Computed values

Calculations on Al3P2As (I-4m2, no. 119) with LDA yield a lowest Γ-point phonon frequency excluding acoustic modes (imaginary reported as negative) of 102.3 cm-1.

Calculations on InAl2 (Pmmn, no. 59) with mBEEF yield a calculated VBM–CBM gap of 0.00 eV.

Calculations on Al2GaAuCa (I4mm, no. 107) with HSE06 (remark: without LO-TO splitting) yield a highest-frequency Γ mode without LO–TO splitting of 278 cm-1.

Calculations on ordered InPSTe2.5Se0.5 (P1, no. 1) (+0.5% uniaxial strain along [010]) with HSE06 yield a calculated direct band gap of 1.432 eV.

With HSEsol, we obtain for Na3MnH6 (R-3) (-3.6% biaxial strain in the (11-20) plane, other dimensions held) a largest single-site spin moment (m_max) of 1.693 Bohr magnetons, an E_strain of 7.974 meV per atom and an average of the two in-plane principal stresses (tension taken as positive) of -3.509 GPa.

With vdW-DF2, we obtain for ordered Cd0.8Hg0.2S0.4Se0.6 (R3m, no. 160) an atomic volume of 30.9 Å³ per atom.

Calculations on Na3ScY2O6 (C2/m, no. 12) with MACE-MPA-0 (machine-learned potential) yield a lowest Γ-point phonon frequency excluding acoustic modes (imaginary reported as negative) of 112.8 cm-1.

With LDA, we obtain for AlCu2Ir (I4/mmm, no. 139) a calculated VBM–CBM gap of 0.00 eV.

Calculations on ScGe2 (scandium digermanide) (Cmcm, no. 63) (+2.4% uniaxial strain along [001]) with PBEsol yield an atomic volume of 18.0 Å³ per atom.

Calculations on Cu2V3 (I4/mmm, no. 139) (at 3 GPa) with HISS yield an atomic volume of 12.2 Å³ per atom.

With PET-MAD-S 1.6 (machine-learned potential), we obtain for InB4NP4 (R3m, no. 160) a C44 of 73.09 GPa, a Poisson's ratio (Voigt–Reuss–Hill average) of 0.222, an aggregate compressional wave velocity VP of 8.651 km s⁻¹, a S-wave velocity of the polycrystalline material of 5.169 km s⁻¹ and a θD from the mean sound velocity of 733.4 K.

Calculations on In2BP3 (I-4m2, no. 119) with AM05 yield a calculated direct band gap of 0.402 eV.